Calculated properties

r2SCAN with semicore states gives a Ga atom (bonded to 6 O at 1.92 to 2.16 Å) in amorphous Ga2O3 (defect-free, quenched sample 5) (remark: such values missed their lab check; a learned potential made the glass) a ⁷¹Ga C_Q of 15.3 MHz.
LAK on r2SCAN geometries predicts that a Ga atom (bonded to 4 O at 1.85 to 1.87 Å) in amorphous In-Ga-Zn-O (In:Ga:Zn = 1:4:1) (quenched sample no. 5, free of defects) (remark: such values missed their lab check; a learned potential made the glass) has a ⁷¹Ga C_Q of 21.5 MHz.
LAK on r2SCAN geometries gives a Ga atom (bonded to 4 O; 3.54 Å from the defect) at interstitial H (charge -1; as H on metal; nearest metals Zn at 1.6 Å, Zn at 2.2 Å, Zn at 2.4 Å, Zn at 2.8 Å and Ga at 2.8 Å) in amorphous Ga-Zn oxide (Ga:Zn = 1:1) (remark: such values missed their lab check; a learned potential made the glass; usually not the lowest form at this charge; includes a lasting rearrangement of the glass) a ⁷¹Ga C_Q of 25.5 MHz.
r2SCAN meta-GGA gives a Ga atom (neighbours O at 1.83, 1.84, 1.87 and 1.92 Å; nearest metal In at 3.09 Å; 3.19 Å from the defect) at an O vacancy (charge +2; the missing O was bonded to 1 In, 2 Ga and 1 Zn; nearest metals In at 2.2 Å, Ga at 2.3 Å, Ga at 2.3 Å, Zn at 2.4 Å and Ga at 3.2 Å) in amorphous In-Ga-Zn-O (In:Ga:Zn = 1:2:1) (remark: such values missed their lab check; a learned potential made the glass; includes a lasting rearrangement of the glass; the sign means little, as η is near 1) a ⁷¹Ga C_Q of 15.1 MHz and a ηQ of 1.
HSE06 on r2SCAN geometries predicts that a Ga atom (bonded to 5 O; to 4 O without the defect; 3.79 Å from the defect) at interstitial H (charge -1; as H on metal; nearest metals Ga at 1.6 Å, Ga at 2.6 Å, Ga at 2.7 Å, Ga at 2.8 Å and Zn at 2.9 Å) in amorphous gallium zinc oxide with an atomic Ga:Zn ratio of 5:1 (remark: such values missed their lab check; a learned potential made the glass; usually not the lowest form at this charge; the sign means little, as η is near 1) has a ⁷¹Ga C_Q of -9.6 MHz.
HSE06 on r2SCAN geometries predicts that a Ga atom (bonded to 4 O; 3.62 Å from the defect) at an O vacancy holding two H (charge 0; as two H on metals; the missing O was bonded to 4 Zn; nearest metals Zn at 1.6 Å, Zn at 1.8 Å, Zn at 2.3 Å, Zn at 2.6 Å and Zn at 3.4 Å) in amorphous Ga-Zn oxide (Ga:Zn = 1:2) (remark: such values missed their lab check; a learned potential made the glass) has a ⁷¹Ga C_Q of -13.7 MHz.
r2SCAN meta-GGA gives a Ga atom (bonded to 5 O; 2.96 Å from the defect) at interstitial H (charge -1; as a hydroxyl; nearest metals In at 2.5 Å, In at 2.5 Å, In at 2.6 Å, In at 2.8 Å and Ga at 3.0 Å) in amorphous In-Ga oxide (In:Ga = 1:1) (remark: such values missed their lab check; a learned potential made the glass; metals trap two of the electrons, and in HSE06 such forms are almost never as stable as charge +1; includes a lasting rearrangement of the glass) a ⁷¹Ga C_Q of -15.5 MHz and a ηQ of 0.58.
LAK on r2SCAN geometries predicts that a Ga atom (bonded to 5 O at 1.87 to 2.08 Å) in amorphous Ga-Zn oxide (Ga:Zn = 2:1) (defect-free, quenched sample 5) (remark: such values missed their lab check; a learned potential made the glass) has a ⁷¹Ga C_Q of -19.7 MHz.